Simulation summary

cesium tin mercury telluride Cs₂SnHg₂Te₄ (C2/m), (010) surface, 7.0 Å thin film
functional: DFT-r2SCAN
conduction band minimum below the vacuum level: 2.57 eV

Hf₂PtSe₄Te₂, freestanding sheet
functional: DFT-r2SCAN
remark: doubtful
conduction band minimum below the vacuum level: 4.65 eV

In₃GaNAs₃ (Cm), (010) surface, 10.1 Å thin film
functional: DFT-r2SCAN
conduction band minimum below the vacuum level: 4.52 eV

indium gallium phosphide In₅GaP₆ (C2), (100) surface, 12.3 Å thin film
functional: r2SCAN+D3(BJ)
conduction band minimum below the vacuum level: 3.82 eV

Pb₃SnSe₃Te (P4mm), (110) surface, 9.4 Å thin film
functional: DFT-PBEsol
conduction band minimum below the vacuum level: 3.92 eV

KMnO₄ (potassium permanganate) (Pnma), (001) surface, 3.7 Å thin film
functional: DFT-r2SCAN
conduction band minimum below the vacuum level: 5.37 eV

Pb₂CdSTe₂ (P3̄m1), (112̄0) surface, 13.0 Å thin film
functional: DFT-PBEsol
remark: doubtful: the cells may differ in a second way, such as a distortion that only some of them made, so their differences needn't come from the stated change
conduction band minimum below the vacuum level: 4.06 eV

Ca₂GaGeAs (P2₁/m), (010) surface, 8.3 Å thin film
functional: DFT-r2SCAN
conduction band minimum below the vacuum level: 3.59 eV

barium palladium phosphide BaPdP, (112̄0)-oriented film, ~8 Å thick, indexed on the ordered crystal's axes, outermost Ba replaced by Ca
functional: HISS
conduction band minimum below the vacuum level: 3.79 eV

In3Al2NP4 (Cm), (010) surface, 7.8 Å film
functional: DFT-HSE06
conduction band minimum below the vacuum level: 3.72 eV

RhSbO₄ (P2₁/c), (010) surface, 4.6 Å thin film
functional: DFT-r2SCAN
conduction band minimum below the vacuum level: 6.31 eV

yttrium nickel zinc oxide Y₂NiZnO₆ (R3̄), (112̄0) surface, 5.4 Å thin film
functional: DFT (LDA)
conduction band minimum below the vacuum level: 6.01 eV

cesium vanadium chloride CsVCl₆ (F4̄3m), (110) surface, 7.1 Å thin film
functional: DFT-r2SCAN
conduction band minimum below the vacuum level: 6.21 eV

HC₂N₃ (Cmc2₁), (110) surface, 3.9 Å thin film
functional: r2SCAN+D3(BJ)-ATM
conduction band minimum below the vacuum level: 3.75 eV

Cu₂AlBS₄ (I4̄), (100) surface, 10.1 Å thin film
functional: r2SCAN+rVV10
conduction band minimum below the vacuum level: 4.75 eV

Li2RaSnSe4 (I-42m), (100) surface, 10.7 Å film
functional: SCAN
conduction band minimum below the vacuum level: 3.88 eV